First-principles data

| Compound | Space group | Case | Functional | Calculated band gap [eV] |
|---|---|---|---|---|
| In2AlGaSe4 | C2 | on the lattice of In2AlGaS4 | sX-LDA | 0.3 |
| Na3Ag2AuC6 | C2/m | - | HSE | 1.9 |
| GaPS2Y4 | P2/m | - | HSE | 0.0 |
| WZn | P2_1/m | - | HSE | 0.0 |